Computed values

| Formula | Space group | Case | Method | Remark | Result |
|---|---|---|---|---|---|
| trigonal Ta2C | P-3m1, trigonal | gold at the tantalum position | optB86b-vdW on r2SCAN geometries | not checked against measurements | solution energy (against bulk Au and bulk Ta) 3.38 eV |
| single interstitial Mg atom in a-TiN | - | relaxed from the largest voids, site-averaged | RPBE on r2SCAN geometries | not checked against measurements; a learned potential made the glass; an estimate, as the glass settled further at some sites | solution energy (against bulk Mg) 0.36 eV |
| hexagonal Hf | P6_3/mmc, hexagonal | substitutional yttrium dopant | RPBE on r2SCAN geometries | not checked against measurements | solution energy (against bulk Y) 0.43 eV |
| an extra Mo atom in amorphous Y2Si2O7 | - | charge +4, Fermi level at mid-gap, mean over cells' lowest sites | PBEsol on r2SCAN geometries | not checked against measurements; a learned potential made the glass | solution energy (against bulk Mo) 3.58 eV; solution energy (against a free Mo atom) -3.54 eV |
| single interstitial Ir atom in a-CaMgSi2O6 | - | q = +3, EF = Eg/2 above the VBM, average of the lowest-energy sites of all cells | r2SCAN+rVV10 on r2SCAN geometries | not checked against measurements; a learned potential made the glass | solution energy (against bulk Ir) 4.91 eV; solution energy (against a free Ir atom) -2.67 eV |
| WSi2 | I4/mmm | Rh on Si's site, rich limits set by the pure elements or spontaneous vacancies, ignoring other compounds | r2SCAN | not checked against measurements; may not be converged with the cell's size | solution energy (W-rich, Rh from bulk Rh) 1.79 eV; solution energy (Si-rich, Rh from bulk Rh) 2.25 eV |
| SiO2 glass with six Si atoms per OH group (represented by Si36O75H6) | - | one Cl2 molecule, most favorable site in one cell, center to nearest glass atom 2.95 Å before insertion, shortest contact after insertion 2.91 Å for Cl–O | rev-vdW-DF2 on r2SCAN+rVV10 geometries | not checked against measurements; the glass is a bond-switching model | solution energy (from the free gas, negative if bound) -0.25 eV |
| trigonal Ni2Al3 | P-3m1, trigonal | sulfur at an interstitial site, ground-state site, S displaces host Ni from its site, 7-fold Al coordination, ejected Ni off the lattice, S supplied by H2S, H2 released | PBEsol on rescaled r2SCAN geometries | not checked against measurements; the lowest interstitial has a host atom off its site, which may take a high barrier to reach; in the undisturbed crystal it would dissolve less, bind to vacancies more strongly and perhaps move faster | solution energy (without zero-point energy) 1.25 eV; solution energy (with zero-point energy from r2SCAN) 1.16 eV |
| single interstitial W atom in a-HfAl2O5 | - | charge state 0, averaged over the lowest-energy site in each cell | r2SCAN+rVV10 on r2SCAN geometries | not checked against measurements; a learned potential made the glass; the glass settled further in some cells | solution energy (against bulk W) 4.78 eV; solution energy (against a free W atom) -3.58 eV |
| cubic ScAl | Pm-3m, cubic | antimony at the scandium position | PBEsol on r2SCAN geometries | not checked against measurements; may not be converged with the cell's size | solution energy (against bulk Sb and bulk Sc) 1.73 eV |
| cubic ZrC | Fm-3m, cubic | antimony at the zirconium position, chemical potentials bounded by the elemental phases or spontaneous vacancy formation, competing compounds not considered | optB86b-vdW on r2SCAN geometries | not checked against measurements | solution energy (Zr-rich, Sb from bulk Sb) 5.79 eV; solution energy (C-rich, Sb from bulk Sb) 4.60 eV |
| NbC | Fm-3m | B trapped at a vacancy of Nb, B next to 3 C, including the vacancy's formation, B taken from α-rhombohedral B, removed Nb referred to the pure element | PBEsol on rescaled r2SCAN geometries | not checked against measurements; the defect's cell may have distorted, which slightly raises its energy | solution energy (without zero-point energy) 4.78 eV |
| an extra Pb atom in amorphous Si3N4 | - | charge +1, Fermi level at mid-gap, mean over cells' lowest sites | HSE06 on r2SCAN geometries | not checked against measurements; a learned potential made the glass; the guest binds to a flaw of the glass in some cells; charge or spin leaves the guest in some cells | solution energy (against a free Pb atom) -0.12 eV |
| Ti2AlC | P63/mmc | interstitial Au | PBEsol on r2SCAN geometries | not checked against measurements | solution energy (against bulk Au) 0.16 eV |
| RhSi | Pnma | Sc on Si's site, rich limits set by the pure elements or spontaneous vacancies, ignoring other compounds | r2SCAN | not checked against measurements | solution energy (Rh-rich, Sc from bulk Sc) -0.84 eV; solution energy (Si-rich, Sc from bulk Sc) 0.86 eV |
| a-Sc2O3 | - | one H2 molecule, most favorable site in one cell, center to nearest glass atom 2.07 Å before insertion, shortest contact after insertion 1.84 Å for H–O | PBE0-D3(BJ) on r2SCAN+rVV10 geometries | not checked against measurements; a learned potential made the glass; for the intact gas, which may also react with the glass | solution energy (from the free gas, negative if bound) 0.39 eV |
| cubic TiC | Fm-3m, cubic | lithium at the titanium position, chemical potentials bounded by the elemental phases or spontaneous vacancy formation, competing compounds not considered | PBEsol on r2SCAN geometries | not checked against measurements | solution energy (Ti-rich, Li from bulk Li) 4.71 eV; solution energy (C-rich, Li from bulk Li) 4.04 eV |
| an extra Ca atom in amorphous La2Si2O7 | - | charge +2, Fermi level at mid-gap, mean over cells' lowest sites | HSE06 on r2SCAN geometries | not checked against measurements; a learned potential made the glass | solution energy (against a free Ca atom) -6.04 eV |
| Ni3Al | Pm-3m | I trapped at a vacancy of Ni, I next to 11 Ni and 1 Al, one Al atom moved from its own site to a site of Ni, including the vacancy's formation, I taken from I2 gas, removed Ni referred to the pure element | PBEsol on rescaled r2SCAN geometries | not checked against measurements; run without spin, though r2SCAN would give the crystal moments | solution energy (without zero-point energy) 2.38 eV; solution energy (with zero-point energy from r2SCAN) 2.40 eV |
| hexagonal NbSi2 | P6_222, hexagonal | indium at the niobium position | r2SCAN | not checked against measurements | solution energy (against bulk In and bulk Nb) 4.88 eV |
| cubic PtAl2 | Fm-3m, cubic | lithium at the platinum position | r2SCAN | not checked against measurements | solution energy (against bulk Li and bulk Pt) 3.73 eV |
| single interstitial Pt atom in a-Ta50C25N25 | - | relaxed from the largest voids, site-averaged | r2SCAN | not checked against measurements; a learned potential made the glass; the glass settled further at some sites; an estimate, as the glass settled further at some sites | solution energy (against bulk Pt) 0.28 eV |
| an extra Zn atom in amorphous W50Si20N30 | - | relaxed from the largest voids, mean over sites | PBEsol on r2SCAN geometries | not checked against measurements; a learned potential made the glass; the glass settled further at some sites | solution energy (against bulk Zn) 0.54 eV |
| single interstitial Au atom in a-HfSiO4 | - | q = -1, EF = Eg/2 above the VBM, average of the lowest-energy sites of all cells | DD-PBE0 on r2SCAN geometries | not checked against measurements; a learned potential made the glass | solution energy (against a free Au atom) -0.06 eV |